First-principles data

compound & space group & system & method & remark & lattice thermal conductivity reduction at room temperature [%] & Δ(1/κ) at room temperature [m K/kW] \\
\hline
rutile SnO2 & P42/mnm & F on O's site, charge +1, no free-carrier scattering, 1e20 defects/cm³, averaged over directions & PBEsol (partly with r2SCAN force constants) + T-matrix and Boltzmann transport & the same calculation in r2SCAN missed its lab check on dopants that give free carriers; the defect's scattering is probably a little low & 8.1 & 2.3 \\
4H-silicon carbide & - & In incorporated on the C sublattice, 4H structure, defect on C_h with net charge +2 and 3 unpaired electrons, carrier scattering not included, 1e20 defects per cm³, mean over crystal directions & HSE06 (partly with r2SCAN force constants) + T-matrix and Boltzmann transport & the same calculation in r2SCAN missed its lab check on dopants that give free carriers; the defect's scattering is probably a little low; leaves out scattering by the defect's spin or reorientation; from a small supercell, whose images affect the defect strongly & 69 & 4.7 \\